First-principles data

According to rev-vdW-DF2//r2SCAN+rVV10, the reaction MoO2Cl2 → MoO2Cl* + Cl* at a full inhibitor layer of (dimethylamino)trimethylsilane (bound by SiMe3(NMe2) + H* → SiC3H9* + C2H7N; 2.8 per nm²) on hydroxyl-covered wurtzite ZnO(0001) (bridging OH coverage 5.6 nm⁻²) (1.44 nm² cell) (remark: not checked against measurements; a product has no bond to the surface, and might desorb; a surface atom is drawn up, over an unknown barrier; the polar slab has an unscreened field) has a reaction energy (from the separated reactants to the adsorbed products) of -0.50 eV. At the transition-state theory on rev-vdW-DF2//r2SCAN+rVV10 level, tricarbonyl(trimethylenemethane)ruthenium adsorbed on a full inhibitor layer of butylphosphonic acid (bound by BuPO3H2 → PC4H10O3* + ½ H2; 4.8 per nm²), less one molecule per cell, on clean (111) facet of Pt (1.67 nm² cell, gas at 10 Pa) (remark: not checked against measurements; the reference layer relaxed to a lower form; with estimated vibrations) shows a log10 of the equilibrium fractional coverage by the intact molecule, ignoring reactions (250 °C) of -8.4. At the transition-state theory on r2SCAN+rVV10 level, bis(cyclopentadienyl)cobalt adsorbed on a full inhibitor layer of acetylacetone (enol) (bound by Hacac → C5H7O2* + ½ H2; 2.5 per nm²), less one molecule per cell, on bare Ru(0001) (1.57 nm² cell) (remark: not checked against measurements; with estimated vibrations) shows a Arrhenius activation energy of molecular desorption (250 °C) of 1.00 eV, a log10 of the prefactor of molecular desorption in s⁻¹ (250 °C) of 16.5, a log10 of the rate constant of molecular desorption in s⁻¹ (150 °C) of 4.5, a log10 of the rate constant of molecular desorption in s⁻¹ (250 °C) of 6.8 and a log10 of the rate constant of molecular desorption in s⁻¹ (350 °C) of 8.4. According to r2SCAN+rVV10, tris(cyclopentadienyl)lanthanum adsorbed on a full inhibitor layer of aniline (bound by aniline + OH* → C6H6N* + H2O; 4.2 per nm²), less one molecule per cell, on non-crystalline HfO2 with 6.7 surface OH groups per square nanometer (1.19 nm² cell) (remark: not checked against measurements; one patch of a glass that a learned potential made) has a molecular adsorption energy (negative if bound) of -1.16 eV. At the transition-state theory on HSE06-D3(BJ)//r2SCAN+rVV10 level, the reaction N-H* + MoCl5 → N-MoCl4* + HCl on Si(100)-(2×1), with one NH2 and one H on each dimer, and every NH2 on the same side of the row (1.18 nm² cell, gas at 10 Pa) (remark: not checked against measurements; its electronic state is in doubt; other bonds change too; the adsorbed by-product has given its proton to another atom) shows a Arrhenius activation energy of desorption of the gaseous product (250 °C) of 1.34 eV and a log10 of the rate constant of desorption of the gaseous product in s⁻¹ (250 °C) of 3.5. According to transition-state theory on rev-vdW-DF2//r2SCAN+rVV10, the reaction Ru(tmm)(CO)3 → Ru(tmm)(CO)2* + CO (Ru(tmm)(CO)3 = tricarbonyl(trimethylenemethane)ruthenium) at a full inhibitor layer of aniline (bound by aniline + OH* → C6H6N* + H2O; 4.3 per nm²), less one molecule per cell, on non-crystalline InGaZnO4 with 6.9 surface OH groups per square nanometer (1.16 nm² cell, gas at 10 Pa) (remark: not checked against measurements; a higher saddle may lie on the way; one patch of a glass that a learned potential made; the slab has a lower form; with estimated vibrations) has a log10 of the net rate per site in s⁻¹, ignoring competing reactions (150 °C) of -30.9, a log10 of the net rate per site in s⁻¹, ignoring competing reactions (250 °C) of -25.1 and a log10 of the net rate per site in s⁻¹, ignoring competing reactions (350 °C) of -21.2. According to transition-state theory on optB88-vdW//r2SCAN+rVV10, HfCl4 adsorbed on a full inhibitor layer of butanethiol (bound by BuSH → C4H9S* + ½ H2; 5.6 per nm²), less one molecule per cell, on clean (110) facet of Cu (1.08 nm² cell, gas at 10 Pa) (remark: not checked against measurements; with estimated vibrations) has a log10 of the equilibrium fractional coverage by the intact molecule, ignoring reactions (250 °C) of -7.4. According to transition-state theory on HSE06-D3(BJ)//r2SCAN+rVV10, the reaction Si(nPr)(OMe)3 → Si(nPr)(OMe)2* + OMe* (with one of the surface's OH pulled off it and onto the Si in the product's settled form, so that the unit has no bond to the surface; Si(nPr)(OMe)3 = trimethoxy(propyl)silane) on Cu native-oxide surrogate, Cu2O(100) with 5.6 bridging OH per square nanometer (1.43 nm² cell, gas at 10 Pa) (remark: r2SCAN+rVV10 missed its lab check on sticking probabilities; a lower path may exist; with estimated vibrations) has a log10 of the rate constant of the reaction from the adsorbed state in s⁻¹ (250 °C) of -1.6. According to transition-state theory on r2SCAN+rVV10, the reaction HfCl4 → HfCl3* + Cl* at a full inhibitor layer of phenol (bound by phenol → C6H5O* + ½ H2; 2.7 per nm²), less one molecule per cell, on bare W(110) (1.48 nm² cell, gas at 10 Pa) (remark: not checked against measurements; with estimated vibrations) has a Arrhenius activation energy of the reaction from the adsorbed state (250 °C) of 0.84 eV, a log10 of the prefactor of the reaction from the adsorbed state in s⁻¹ (250 °C) of 13.1, a log10 of the rate constant of the reaction from the adsorbed state in s⁻¹ (250 °C) of 5.0, a log10 of the reverse rate constant in s⁻¹ (250 °C) of 9.3 and a log10 of the forward rate per site in s⁻¹, ignoring the reverse reaction (250 °C) of 4.1. According to r2SCAN+rVV10, the reaction ZrCp(NMe2)3 → Zr(C5H5)(NMe2)2* + NMe2* (ZrCp(NMe2)3 = (cyclopentadienyl)tris(dimethylamido)zirconium) on clean TiN(100) surface (1.16 nm² cell) (remark: this method missed its lab check on barriers; a higher saddle may lie on the way; a structure isn't fully relaxed; crowded by its periodic images) has an activation barrier (from the adsorbed state) of 0.81 eV and a transition-state energy (relative to the separated reactants) of -1.64 eV. At the r2SCAN+rVV10 level, the reaction [C6H6N]* + MoCl5 → Cl* + [C6H6N]MoCl4 at a full inhibitor layer of aniline (bound by aniline + OH* → C6H6N* + H2O; 3.3 per nm²), less one molecule per cell, on hydroxylated (0001) surface of hexagonal La2O3 with 10.0 OH groups per nm² (1.20 nm² cell) (remark: not checked against measurements; in the adsorbed product the ligand only bridges to the surface; the slab has a lower form; the surface has many forms, and lower ones may exist) shows a reaction energy (from the separated reactants to the adsorbed products) of -1.91 eV. At the transition-state theory on r2SCAN+rVV10 level, the reaction Ru(EtCp)2 → C14H17Ru* + H* (by C-H scission, on the surface's metal atoms; Ru(EtCp)2 = bis(ethylcyclopentadienyl)ruthenium) at a full inhibitor layer of aniline (bound by aniline + OH* → C6H6N* + H2O; 3.8 per nm²), less one molecule per cell, on disordered RuO2 layer on Ru(0001), with 3.8 OH per nm² (a model of ruthenium's native oxide) (1.57 nm² cell, gas at 10 Pa) (remark: not checked against measurements; its electronic state is in doubt; one patch of a glass that a learned potential made; other bonds change too; the inhibitors move aside, over an unknown barrier; the product can fall back, so it assumes a further step that takes 1 s; with estimated vibrations) shows a log10 of the net rate per site in s⁻¹, ignoring competing reactions (150 °C) of -7.2, a log10 of the net rate per site in s⁻¹, ignoring competing reactions (250 °C) of -8.5 and a log10 of the net rate per site in s⁻¹, ignoring competing reactions (350 °C) of -9.4. At the HSE06-D3(BJ)//r2SCAN+rVV10 level, the reaction O-H* + Ru(C6H6)(chd) → O-Ru(C6H6)(chd·H)* (Ru(C6H6)(chd) = (benzene)(1,3-cyclohexadiene)ruthenium) on amorphous Al2O3 with 7.2 OH per nm² (1.11 nm² cell) (remark: not checked against measurements; one patch of a glass that a learned potential made; other bonds change too; the slab has a lower form) shows a reaction energy (from the separated reactants to the adsorbed products, with the surface annealed) of -1.10 eV. At the transition-state theory on rev-vdW-DF2//r2SCAN+rVV10 level, MoCl5 adsorbed on a full inhibitor layer of (dimethylamino)dimethyl(3,3,3-trifluoropropyl)silane (bound by SiMe2(C2H4CF3)(NMe2) → SiC7H15NF3* + ½ H2; 2.0 per nm²) on clean (110) facet of Mo (1.54 nm² cell) (remark: not checked against measurements; the adsorbed precursor is ionized, so this holds only at about one per cell; with estimated vibrations) shows a Arrhenius activation energy of molecular desorption (400 °C) of 1.53 eV, a log10 of the rate constant of molecular desorption in s⁻¹ (250 °C) of 2.1, a log10 of the rate constant of molecular desorption in s⁻¹ (400 °C) of 5.4 and a log10 of the rate constant of molecular desorption in s⁻¹ (550 °C) of 7.5. According to optB88-vdW//r2SCAN+rVV10, the reaction N-H* + Ir(MeCp)(chd) → N-Ir(chd)* + MeCpH (Ir(MeCp)(chd) = (1,3-cyclohexadiene)(methylcyclopentadienyl)iridium) on amorphous Si3N4 with surface densities of 4.3 NH2 and 4.3 NH per nm² (1.16 nm² cell) (remark: r2SCAN+rVV10 missed its lab check on barriers; a higher saddle may lie on the way; its edge-sharing tetrahedra may be unusually reactive; one patch of a glass that a learned potential made; the slab has a lower form) has an activation barrier (from the adsorbed state) of 1.78 eV and a transition-state energy (relative to the separated reactants) of 0.70 eV. According to transition-state theory on rev-vdW-DF2//r2SCAN+rVV10, the reaction HfCp(OMe)3 → C8H13HfO3* + H* (by C-H scission, with the H going to the surface's N; HfCp(OMe)3 = (cyclopentadienyl)trimethoxohafnium) on pristine cubic TaN(100), distorted (1.54 nm² cell, gas at 10 Pa) (remark: this method missed its lab check on sticking probabilities; a structure isn't fully relaxed; its electronic state is in doubt; the ideal slab's distortion is peculiar to this cell; the product can fall back, so it assumes a further step that takes 1 s) has a log10 of the net rate per site in s⁻¹, ignoring competing reactions (150 °C) of -8.3, a log10 of the net rate per site in s⁻¹, ignoring competing reactions (250 °C) of -6.9, a log10 of the net rate per site in s⁻¹, ignoring competing reactions (350 °C) of -5.9 and a log10 of the net rate per site in s⁻¹, ignoring competing reactions (450 °C) of -5.1.